According to PBE, ZrSnS3Te (P1, No. 1) (m/n superlattice, m = 1, n = 1) has a cell volume per atom of 33.9 Å³ per atom. At the PET-OMAD-S (machine-learned potential) level, ordered ZrMo0.5W0.5Ge2Si2 (Pmm2, No. 25) (m/n superlattice, m = 1, n = 1) shows a formation energy of -0.35 eV per atom. According to PBEsol, AlN (F-43m) has an electron effective mass m* of 0.37 m0. According to SevenNet-l3i5 (machine-learned potential), ordered K0.5Na0.5Ta0.5Nb0.5O3 (R3, No. 146) (m/n superlattice, m = 1, n = 1) has an elastic stiffness constant C44 of 16.83 GPa, a highest Γ-point phonon frequency of the simulation cell of 898.5 cm^-1, an isotropic Poisson ratio (VRH) of 0.400, a longitudinal sound velocity vl (polycrystalline) of 5.665 km s⁻¹, an aggregate shear-wave velocity VS of 2.311 km s⁻¹ and a Debye temperature from elastic constants of 330.4 K. According to revPBE, a sheet of VSSe (two layers, turned 180°, Se over V) (remark: doubtful) has a vacuum work function of 5.35 eV. According to PBEsol, TiNiSi (F-43m) has a harmonic mean of the directional hole effective masses of 1.154 m0. At the LDA level, a sheet of PtSSe (two layers, turned 180°, Se over S) (remark: doubtful) shows a CBM depth below vacuum of 5.62 eV. At the LDA level, WVSe2Te2 (P3m1, No. 156) shows a density of electronic states g(E) within roughly 0.4 eV on either side of the Fermi level of 0.414 states/eV per atom, a spin polarization ratio near the Fermi energy of -14.83 % and a largest atomic spin magnetic moment of 0.586 μB. According to MACE-MPA-0 (machine-learned potential), ordered In0.5Al0.25Ga0.25P (Pm, No. 6) (m/n superlattice, m = 1, n = 1) has a cell volume per atom of 23.7 Å³ per atom. At the LDA level, TaSiC2 (I-42d, No. 122) shows a calculated band gap of 0.00 eV. According to PBE, hexagonal close-packed iridium has a density of electronic states g(E) within roughly 0.4 eV on either side of the Fermi level of 1.226 states/eV per atom. At the MACE-MPA-0 (machine-learned potential) level, ordered Mo0.5W0.5Ru2Co (P-6m2, No. 187) (m/n superlattice, m = 1, n = 1) shows a Voigt–Reuss–Hill shear modulus of 107.7 GPa, a Young's modulus (Voigt–Reuss–Hill average) of 287.8 GPa, an elastic stiffness constant C11 of 431.0 GPa, an elastic stiffness constant C12 of 211.3 GPa, an elastic stiffness constant C13 of 212.4 GPa and an elastic stiffness constant C33 of 510.2 GPa.